* an O vacancy with added 2 H near the interface of amorphous La2O3 on amorphous SiO2, 1.6 Å into the amorphous SiO2 from interface 1: HSE06 (remark: one site in one model; the defect moves or rebonds away from this site; the passivant doesn't stay bonded at the defect; binding against interstitial H probably comes from the glass's unlike sites, not an attraction; an unsure charge correction; its depth differs with its charge; not checked against measurements) binding energy of 2 H atoms relative to separate interstitials 3.5 Å into amorphous SiO2 (positive if bound), Fermi level in the middle of the amorphous La2O3 band gap 1.15 eV